Simulation summary

Within HSE06, the (11-20) face of potassium chromite (space group P6_3/mmc, hexagonal) (4.6 Å slab) (remark: not the ground state) is found to have a maximum spin magnetic moment on a single atom of 2.659 μ_B.
Within HISS, the (001) face of CrAsTe (space group P2_13, cubic) (12.5 Å slab) is found to have a maximum spin magnetic moment on a single atom of 3.364 μ_B.
Within r2SCAN+rVV10, an iron dopant on a copper site in CuCr2Te4 (space group I4_1/amd, tetragonal) (1 of 4 replaced) is found to have a maximum spin magnetic moment on a single atom of 3.452 μ_B.
A neutral missing arsenic atom (site 2 of 2) in Hg2AsCl2 (space group C2/m, monoclinic) (40-atom simulation cell) was studied in r2SCAN+D3(BJ), where its maximum spin magnetic moment on a single atom equals 0.085 μ_B.
Rb2CoS2 (space group Ibam, orthorhombic) was studied in HSE06 (remark: not the ground state), where its maximum spin magnetic moment on a single atom equals 2.494 μ_B.
Within r²SCAN, a neutral hydrogen interstitial defect in ordered Cd0.4Zn0.6Te (space group Cm, monoclinic) (30-atom simulation cell) (remark: doubtful: two programs disagree under PBEsol) is found to have a maximum spin magnetic moment on a single atom of 0.409 μ_B.
Within HSE06, AgCu4F8 (space group C2/m, monoclinic) is found to have a maximum spin magnetic moment on a single atom of 0.689 μ_B.
Co2AsO4Cl (space group P2_1/m, monoclinic) was studied in r²SCAN, where its maximum spin magnetic moment on a single atom equals 2.612 μ_B.
The (110) surface of ZrMoO4 (space group I41/amd) (3.5 Å film) was studied in GGA-PBEsol, where its maximum spin magnetic moment on a single atom equals 0.746 μ_B.
Within GGA-PBEsol, beta-chromium(III) arsenate is found to have a maximum spin magnetic moment on a single atom of 2.462 μ_B.
copper aluminate (space group Fd-3m, cubic) was studied in sX-LDA, where its maximum spin magnetic moment on a single atom equals 0.792 μ_B.
Cs2RbCrF6 (space group Fm-3m, cubic) was studied in DD-RSH-CAM, where its maximum spin magnetic moment on a single atom equals 2.655 μ_B.